Computed values

DFT-PBEsol run on Zn6SSe5 (P3m1) finished: volume = 22 Å³ per atom
DFT-r2SCAN run on LuYO3 (P63/mmc) finished: density = 6.963 g/cm³, mean distance to the nearest neighbour = 2.206 Å, lattice constant a = 3.663 Å, lattice constant c = 12.80 Å, mean distance from the Y site to its 5 nearest neighbours = 2.164 Å
MACE-MPA-0 (machine-learned potential) run on Ga2ScAlO6 (P4/mmm) finished: lowest optical phonon at the zone centre (negative if imaginary) = -291.0 cm⁻¹
DFT-r2SCAN run on Y2CoGa8 (P4/mmm), +1% [001] uniaxial strain finished: density of states within about 0.4 eV of the Fermi level = 0.324 states/eV per atom, energy relative to the unstrained cell = 0.758 meV/atom, uniaxial stress, positive in tension = 1.479 GPa